## Si, C<sub>Si</sub>–N<sub>i</sub> pair, total magnetization (μB): 1 for q = 0, 0 for q = -1
r2SCAN results
remark: such values missed their lab check
reorganisation energy λ for q = 0, starting at the q = -1 equilibrium geometry: 0.15 eV
Huang–Rhys factor S for relaxation in charge state 0 from the geometry of charge state -1: 5.0
effective vibrational quantum ħΩ at charge 0 along the generalized coordinate Q between charge states 0 and -1: 29 meV
reorganisation energy λ for q = -1, starting at the q = 0 equilibrium geometry: 0.12 eV
Huang–Rhys factor S for relaxation in charge state -1 from the geometry of charge state 0: 4.1
effective vibrational quantum ħΩ at charge -1 along the generalized coordinate Q between charge states 0 and -1: 30 meV

## α-Al2O3 in R-3c, Na on Al's site, net spin 1 μB at charge -1 and 0 μB at charge -2
r2SCAN results
remark: less sure for a partly filled level; such values missed their lab check
reorganisation energy λ for q = -1, starting at the q = -2 equilibrium geometry: 0.56 eV
Huang–Rhys factor S for relaxation in charge state -1 from the geometry of charge state -2: 6.3
effective vibrational quantum ħΩ at charge -1 along the generalized coordinate Q between charge states -1 and -2: 62 meV
reorganisation energy λ for q = -2, starting at the q = -1 equilibrium geometry: 0.64 eV
Huang–Rhys factor S for relaxation in charge state -2 from the geometry of charge state -1: 6.9
effective vibrational quantum ħΩ at charge -2 along the generalized coordinate Q between charge states -1 and -2: 74 meV

## monoclinic HfO2 in P21/c, C on O's site next to a vacancy of O, on the O site with 4 Hf neighbours at a mean 2.20 Å and the O site with 4 Hf neighbours at a mean 2.20 Å, net spin 1 μB at charge -1 and 0 μB at charge -2, in a metastable form at charge -1
DD-r2SCAN results
remark: such values missed their lab check
reorganisation energy λ for q = -1, starting at the q = -2 equilibrium geometry: 0.93 eV
Huang–Rhys factor S for relaxation in charge state -1 from the geometry of charge state -2: 28
effective vibrational quantum ħΩ at charge -1 along the generalized coordinate Q between charge states -1 and -2: 26 meV
reorganisation energy λ for q = -2, starting at the q = -1 equilibrium geometry: 0.90 eV
Huang–Rhys factor S for relaxation in charge state -2 from the geometry of charge state -1: 27
effective vibrational quantum ħΩ at charge -2 along the generalized coordinate Q between charge states -1 and -2: 27 meV

## ZrHfO<sub>4</sub> in Pc, Ge<sub>Hf</sub> defect, total magnetization (μB): 1 for q = +1, 0 for q = 0
DD-r2SCAN results
remark: from an extrapolated curve; such values missed their lab check
reorganisation energy λ for q = +1, starting at the q = 0 equilibrium geometry: 1.32 eV
Huang–Rhys factor S for relaxation in charge state +1 from the geometry of charge state 0: 41

## GaAs, V<sub>As</sub>–H<sub>i</sub> pair, magnetic moment 0 μB in charge state 0 and 1 μB in charge state -1, metastable configuration in charge states 0 and -1
DD-r2SCAN results
remark: one charge is never the lowest (negative U); such values missed their lab check
reorganisation energy λ for q = 0, starting at the q = -1 equilibrium geometry: 0.40 eV
Huang–Rhys factor S for relaxation in charge state 0 from the geometry of charge state -1: 32
effective vibrational quantum ħΩ at charge 0 along the generalized coordinate Q between charge states 0 and -1: 12 meV
effective vibrational quantum ħΩ at charge -1 along the generalized coordinate Q between charge states 0 and -1: 13 meV
PL FWHM (0 K, hole capture, initial charge -1): 0.13 eV